Computed values

formula, symmetry, system, theory, density of states within about 0.2 eV of the Fermi level [states/eV per atom], spin polarisation near the Fermi level [%], largest spin moment on one atom [μB]
Fe3PtNi4, C2/m, "(010)-plane biaxial strain: -4.5%, cell clamped out of plane", TM, 0.661, -44.93, 2.688